W5Mn2B6 in No. 38 by DFT-r2SCAN -> ΔHf -0.35 eV/atom
Mo2PdCu in No. 4, spin-paired calculation by DFT-r2SCAN -> ΔHf -0.05 eV/atom
Hf2Ag3B3 in No. 164 by DFT-r2SCAN -> ΔHf -0.57 eV/atom
CrTh2N3 in No. 71 by DFT-r2SCAN -> ΔHf -1.61 eV/atom